Calculated properties

* SnPdPt (C2/m): r2SCAN meta-GGA mean distance between the tin site and the 12 closest atoms 2.936 Å